[rev-vdW-DF2] Si(001)-(2×1):H surface, band of the twist of SiH2 bonded to two Si (one mode per cell) at the reacting site before the step H* + H* → H2(g) (with one atom from each of two neighbouring top atoms that aren't dimerised (SiH-H and GeH-H); each site atom also has an outer H), 2.4 nm² cell: harmonic vibrational frequency = 580 cm-1